Simulation summary

[BEEF-vdW] SrMg2PtPb (I4mm) (remark: doubtful: it includes the strain energy of another functional's geometry): E_form = -0.50 eV atom⁻¹